Si(100)-(2×1), with one H on each dimer atom versus amorphous SiO2 with 4.1 OH per nm², initial uptake of tricarbonyl(trimethylenemethane)ruthenium after the inhibitor trimethoxy(propyl)silane (100 Pa; a layer with a one-molecule gap in each cell wherever it stays), precursor at 10 Pa by transition-state theory on HSE06-D3(BJ)//r²SCAN+rVV10 (no better than guessing on published processes) (remark: r2SCAN+rVV10 missed its lab check on sticking probabilities; first steps on ideal surfaces, not a film's selectivity; one patch of a glass that a learned potential made; the reference surface relaxed to a lower form; the slab has a lower form; this approach missed its lab check on selectivity; uptake on H-terminated Si is rough) => base-10 logarithm of the ratio of uptake rates on H-passivated Si versus SiO₂ at 150 °C -9.4